We ran r²SCAN on Ti6MnFe14Si7 (space group R-3, #148) and found that its density is 6.98 g/cm³, its energy above competing phases is 88 meV/atom, its cohesive energy is 5.02 eV/atom and its states at Fermi level is 0.22 per eV per atom.
When Mn2ZrAl (space group Fm-3m) is calculated with r²SCAN, the bulk modulus is 86 GPa.
When Ti(NO3)4 (space group P21/c) is calculated with r2SCAN+rVV10, the shear modulus is 7 GPa and the Young's modulus is 19 GPa.
We ran r²SCAN on LiCu2Mn5Te8 (space group P-4m2) and found that its volume is 29 Å³ per atom.
We ran r²SCAN on Y6ZrN7 (space group R-3) and found that its shear modulus is 137 GPa and its Young's modulus is 328 GPa.
We ran strained cells' stresses (r2SCAN+rVV10) on alpha-SnSe and found that its longitudinal modulus, as AMSET was given it is 56 GPa.
We ran r2SCANh on DyScSe3 (space group Pnma) (remark: 4f levels left out) and found that its theoretical band gap is 2.2 eV.
We ran r²SCAN on rock-salt TaC and found that its energy of formation is -0.7 eV per atom. In experiments on it, the formation enthalpy is -142 kJ/mol (298 K).